Simulation summary

HISS gives an O vacancy with added F near the interface of amorphous La2O3 on amorphous SiO2 (0.5 Å into the amorphous La2O3 from interface 1) (remark: one site in one model; shallow levels aren't counted; includes a wider rearrangement of the stack) a stable charge state at the VBM of amorphous La<sub>2</sub>O<sub>3</sub> of 1 e and a stable charge state at the CBM of amorphous La<sub>2</sub>O<sub>3</sub> of -1 e.